DFT results

Within HSE06, a (110) slab of Sb4 V5 (I4/m) (slab thickness = 6.9 Å) is found to have a calculated energy gap of 0.0 eV.
A (100) slab of Cl2 Li1 (P-1) (slab thickness = 14.0 Å) was studied in HSE06, where its calculated energy gap equals 4.3 eV.
A (110) thin film of Ir1 Mo1 Ta1 Ti1 (t ≈ 9 Å, outermost Ir atoms replaced with Rh) was studied in HISS+SOC, where its calculated energy gap equals 0.0 eV.
Ca3Ni4In4 (I-43m) was studied in PBEsol, where its calculated energy gap equals 0.0 eV.
Within HSE06, Ag1 S1 Sr1 Te2 Y1 (Cmcm) is found to have a calculated energy gap of 1.6 eV.
Cu2 Ga3 Ni1 Sc2 Zr1 (Amm2) was studied in HSE06, where its calculated energy gap equals 0.0 eV.
A (0001) slab of Co (P6/mmm) (slab thickness = 8.8 Å) was studied in PBEsol, where its calculated energy gap equals 0.0 eV. Measurements on bulk Co (phase not stated) find a band gap of 0 eV (a metal, no gap).
Within HSE06, a (110) thin film of Mg3 Sr4 (t ≈ 9 Å, outermost Mg atoms replaced with Ca) is found to have a calculated energy gap of 0.0 eV.
A (010) slab of Br1 F3 K2 Pd1 (Amm2) (slab thickness = 9.9 Å) was studied in HISS+SOC, where its calculated energy gap equals 3.6 eV.
Within HSE12, a nanosheet of In1 S1 Sb1 (Cm) (thickness 1 layer) is found to have a calculated energy gap of 2.1 eV.
Within r²SCAN, a (001) slab of Ge1 Pt1 Sc1 (Pnma) (slab thickness = 3.7 Å) is found to have a calculated energy gap of 0.0 eV.
As1 Ga6 P5 (C2) was studied in QSGW, where its calculated energy gap equals 2.1 eV.
Within HSE06@PBE, a (11-20) slab of Al1 Ga1 N2 (P3m1) (slab thickness = 4.7 Å) is found to have a calculated energy gap of 2.8 eV.
A (010) slab of Ge1 Ir1 Y1 (Pnma) (slab thickness = 6.4 Å) was studied in HSE06, where its calculated energy gap equals 0.0 eV.
AgZnPSO3 (P1) was studied in HSE06, where its calculated energy gap equals 3.4 eV.
Within SG4, a (100) slab of Al5 Ni2 Ti1 (I4/mmm) (slab thickness = 9.8 Å) is found to have a calculated energy gap of 0.0 eV.